First-principles data

Within DFT-PBEsol, the (100) surface of BaAl4 (I4/mmm) (13.6 Å film) is found to have an electron work function of 3.50 eV.